Calculated properties

HSE06 hybrid DFT run on Al2CdC (space group P6_3/mmc) finished: N(E) within ~0.2 eV of E_F = 0.252 states/eV per atom
r2SCAN meta-GGA run on Be2Ge2P3Sb (space group C2), on the lattice of Be2Ge2P3As finished: Debye temperature (elastic) = 491.0 K